First-principles data

Ge-for-Ru substitution in amorphous Ru46W28N26, site average; DFT (r2SCAN) (remark: not checked against measurements; a learned potential made the glass; only 2 sites gave a value); energy of substitution with Ge and Ru chemical potentials taken from the bulk elements -0.06 eV